Calculated properties

Within harmonic transition-state theory on optB88-vdW//rev-vdW-DF2, CH3CH(CH3)OH* → CH3CH(CH3)O* + H* on Ir(111) with 2.5 Me-amd per nm² (1.61 nm² cell, Me-amd: N,N'-dimethylacetamidinate) (remark: the same calculation in rev-vdW-DF2 missed its lab check on clean surfaces' barriers; may be too fast, as any rise to the separated fragments isn't counted) is found to have a log10 of the forward rate constant in s⁻¹ (200 °C) of 5.6, a log10 of the forward rate constant in s⁻¹ (300 °C) of 6.7 and a log10 of the forward rate constant in s⁻¹ (400 °C) of 7.4.
Within harmonic transition-state theory on optB88-vdW//rev-vdW-DF2, HCOOH* → COOH* + H* on Rh(111) precovered with 1.3 hfac nm⁻² (1.57 nm² cell, hfac: hexafluoroacetylacetonate) (remark: the same calculation in rev-vdW-DF2 missed its lab check on clean surfaces' barriers) is found to have a log10 of the forward rate constant in s⁻¹ (200 °C) of 7.6, a log10 of the forward rate constant in s⁻¹ (300 °C) of 8.5, a log10 of the forward rate constant in s⁻¹ (400 °C) of 9.1 and a log10 of the backward rate constant in s⁻¹ (300 °C, per site at unit coverages) of 3.5.
Within harmonic transition-state theory on rev-vdW-DF2, the reaction MoH2Cp2* + O* → MoH2(cyclo[CCHCHCHCH])(Cp)* + OH* on Mo(110) (remark: this method missed its lab check on barriers; an adsorbate's ring lies on the surface, and has nearly left its metal) is found to have a log10 of the forward rate constant in s⁻¹ (200 °C, per site at unit coverages) of -2.9, a log10 of the forward rate constant in s⁻¹ (300 °C, per site at unit coverages) of -0.1, a log10 of the forward rate constant in s⁻¹ (400 °C, per site at unit coverages) of 1.9 and a log10 of the backward rate constant in s⁻¹ (300 °C, per site at unit coverages) of 3.5.